Computed values

Crystal & System & Theory & Remark & C 1s XPS peak position on a binding-energy scale zeroed at the adsorbate-free surface's vacuum level and calibrated with one measured line [eV] \\
\hline
a-SiO$_2$ with OH coverage of 4.1 nm⁻² & C atom (in a molecule with no bond to the surface; bonded to 4 C) of intact adsorbed dicobalt hexacarbonyl tert-butylacetylene, coverage 0.69 per nm² & PBEsol ΔSCF on r2SCAN+rVV10 geometries & its lab check passed, but had no case like this; one small patch, and a learned potential made the glass; the surface is metastable, as it has a lower form & 290.41 \\